Calculated properties

At the r2SCAN level, tetragonal Mn$_{4}$YBaP$_{4}$ in P4/mmm, tetragonal (at 3 GPa) shows a magnetic moment of 0.79 μB/atom.

At the PBEsol level, orthorhombic Ni$_{3}$Rh$_{2}$ in Immm, orthorhombic ((001) plane strained biaxially by +0.75%) shows a density of states within about 0.2 eV of the Fermi level of 1.961 states/eV per atom, a spin polarisation near the Fermi level of -0.14 %, an energy relative to the unstrained cell of 1.484 meV/atom and a mean in-plane stress, positive in tension of 3.066 GPa.

According to AM05, tetragonal AISe (AgInSe$_{2}$) in P4$_{2}$/m, tetragonal has a computed smallest direct gap of 2.627 eV. Experiment gives AgInSe2 (I-42d) a band gap of 1.18 eV.

At the r2SCAN level, NaCl-type zinc(II) sulfide (relaxed from the rocksalt structure) shows an energy relative to the wurtzite structure of 311.6 meV/atom.

According to PBEsol, ScBiS3 in R3c (-2% biaxial strain in the (0001) plane) has a volume of 23.0 Å³/atom.

At the PBEsol level, orthorhombic NbHf$_{2}$Si$_{2}$Ge in Cmmm, orthorhombic shows a volume of 16.8 Å³/atom.

At the HSE06 level, BaBiO3 in Pm-3m (at 2 GPa) shows a computed band gap of 0.00 eV.

According to evGW@r²SCAN, monoclinic Mg$_{4}$SSe$_{2}$Te in C2, monoclinic has a median energy of the optical transitions of 7.841 eV.

According to HSE06, trigonal Ag$_{2}$Mg$_{2}$Sr$_{3}$As$_{4}$ in P$\bar{3}$m1, trigonal has a computed band gap of 0.81 eV.

At the HSE06 level, monoclinic Zr$_{2}$SrBaAs$_{4}$O$_{16}$ in C2/m, monoclinic (strained +1.2% in shear between [010] and [001]) shows a computed smallest direct gap of 5.519 eV.

At the mBEEF level, tetragonal Al$_{2}$La$_{4}$O in I4/mmm, tetragonal shows a computed band gap of 0.00 eV.

According to HSE06+D3(BJ), triclinic C$_{9}$H$_{5}$N in P$\bar{1}$, triclinic (at 1.5 GPa) has a computed band gap of 3.73 eV.

At the HSE06 level, orthorhombic CdSrBa$_{2}$Te$_{4}$ in Imma, orthorhombic (Imma-ordered, unlike-pair fraction 62%) shows a volume of 38.2 Å³/atom.

According to HSE06, orthorhombic Sc$_{3}$Ga$_{2}$InN$_{6}$ in Amm2, orthorhombic ((001) plane strained biaxially by +1%) has a computed band gap of 1.37 eV.

At the r²SCAN+rVV10 level, W2Ru2Cu3Ni in Cm (remark: doubtful: it includes the strain energy of another functional's geometry) shows a formation energy of 0.23 eV/atom.

According to MS-B86bl, tetragonal GaAlNi$_{12}$Fe$_{2}$ in I4/mmm, tetragonal (remark: doubtful: it includes the strain energy of another functional's geometry) has a formation energy of -0.25 eV/atom.